DFT results

Task: estimate the DFT (PBEsol) result for diffusive transport of copper along the Ir(111)/TiN(111) coincidence interface (TiN terminated by N) (commensurate 16:13 interface supercell, rotated 13.9°, TiN strained 0.8%/0.8%) (remark: the same calculation in r2SCAN missed its lab check; an idealized interface).
Answer: energy of the substitutional Cu above the most stable state of Cu there 0.53 eV and energy of the Cu interstitial or interstitialcy above the most stable state of Cu there 0.00 eV

Task: estimate the DFT (r2SCAN) result for Cu diffusion along the coincidence interface of Ru(0001) with O-terminated α-quartz SiO2(0001) (commensurate 13:4 interface supercell, rotated 13.9°, SiO₂ strained -0.9%/-0.9%) (remark: this method missed its lab check; an idealized interface).
Answer: energy of the substitutional Cu above the most stable state of Cu there 0.00 eV, energy of the pair of substitutional Cu and a vacancy on Ru sites above the most stable state of Cu there 0.35 eV and energy of the Cu interstitial or interstitialcy above the most stable state of Cu there 0.19 eV

Q: What does RPBE give for diffusive transport of copper along the Al(111)/TiN(111) coincidence interface (TiN terminated by Ti) (commensurate 13:12 interface supercell, rotated 16.1°, TiN strained -1.7%/-1.7%) (remark: the same calculation in r2SCAN missed its lab check; an idealized interface)?
A: The energy of the substitutional Cu above the most stable state of Cu there is 0.00 eV, the energy of the pair of substitutional Cu and a vacancy on Al sites above the most stable state of Cu there is 0.48 eV and the energy of the Cu interstitial or interstitialcy above the most stable state of Cu there is 0.62 eV.